Calculated properties

DFT-r2SCAN predicts that tetragonal Sr2TcO4 [I4/mmm] has a formation energy of -2.6 eV per atom.